DFT results

Q: What does r2SCAN+rVV10 give for half-Heusler TiPtSn in F-43m?
A: The D_calc is 10.23 g/cm3, the energy relative to the most stable decomposition products is -244 meV atom⁻¹ and the cohesive energy is 5.77 eV per atom.

Q: What does r²SCAN give for the niobium nickel silicide Nb₆Ni₁₆Si₇ in Fm-3m?
A: The D_calc is 8.07 g/cm3, the energy relative to the most stable decomposition products is -61 meV atom⁻¹, the cohesive energy is 5.64 eV per atom and the density of states at the Fermi level is 0.63 per eV per atom.

Q: What does r²SCAN give for Y3CBi in Pm-3m?
A: The D_calc is 6.82 g/cm3, the energy relative to the most stable decomposition products is 22 meV atom⁻¹, the cohesive energy is 5.14 eV per atom and the density of states at the Fermi level is 0.59 per eV per atom.

Q: What does r2SCAN+rVV10 give for the bismuth titanium oxide Bi₂TiO₅ in Cmc2₁?
A: The D_calc is 7.54 g/cm3, the energy relative to the most stable decomposition products is 32 meV atom⁻¹ and the cohesive energy is 5.13 eV per atom.

In experiments on Na2SeO3 (monoclinic, P21/c), the density is 3.4 g/cm³.
Task: estimate the r2SCAN+rVV10 result for Na₂SeO₃ in P-3.
Answer: D_calc 3.53 g/cm3 and cohesive energy 3.85 eV per atom

In the lab, LaP3O9 (amorphous) shows a density of 3.26 g/cm³ (melt-quenched glass).
Task: estimate the r2SCAN+rVV10 result for LaP₃O₉ in C222₁.
Answer: D_calc 3.48 g/cm3, energy relative to the most stable decomposition products -2 meV atom⁻¹ and cohesive energy 5.88 eV per atom

As measured, Fe2Al5 (Cmcm) has a density of 3.963 g/cm³ (X-ray).
Q: What does r²SCAN give for the Fe-Al compound Fe₂Al₅ in C2/m?
A: The D_calc is 4.08 g/cm3, the cohesive energy is 4.07 eV per atom and the density of states at the Fermi level is 0.375 per eV per atom.

Q: What does r²SCAN give for the La-Cu-Cd compound LaCu₂Cd₉ in I4₁/amd?
A: The D_calc is 8.60 g/cm3, the energy relative to the most stable decomposition products is 22 meV atom⁻¹, the cohesive energy is 1.95 eV per atom and the density of states at the Fermi level is 0.27 per eV per atom.

Task: estimate the r²SCAN result for the barium bismuth tantalum oxide Ba₂BiTaO₆ in C2/m.
Answer: D_calc 8.01 g/cm3, energy relative to the most stable decomposition products 10 meV atom⁻¹ and cohesive energy 5.91 eV per atom

Measurements on Pt (Fm-3m) find a density of 21.5 g/cm³ (cubic, 298 K) and a cohesive energy of 5.84 eV per atom (0 K).
Q: What does r²SCAN give for Pt?
A: The D_calc is 21.18 g/cm3, the energy relative to the most stable decomposition products is 2 meV atom⁻¹ and the cohesive energy is 5.65 eV per atom.

In experiments on Ta2AlC (P63/mmc), the density is 11.82 g/cm³ (theoretical density from lattice parameters).
Task: estimate the PBEsol result for Ta2AlC MAX phase in P63/mmc.
Answer: D_calc 11.79 g/cm3, energy relative to the most stable decomposition products -11 meV atom⁻¹ and density of states at the Fermi level 0.35 per eV per atom

Q: What does r²SCAN give for the lanthanum zirconium oxide La₂ZrO₅ in C2/c?
A: The D_calc is 6.08 g/cm3, the energy relative to the most stable decomposition products is 45 meV atom⁻¹ and the cohesive energy is 7.18 eV per atom.